Simulation summary

* WMo3S8 (Pmm2): PBE+D3(BJ) min. optical phonon freq. at Γ (imag. as negative) 34.06 cm^-1
* Mg2Si (Fm-3m): AM05 min. optical phonon freq. at Γ (imag. as negative) 277.3 cm^-1